Computed values

Ag4Cu3Al (R3m), (11-20) surface, 5.6 Å film
functional: SG4
vacuum work function: 4.13 eV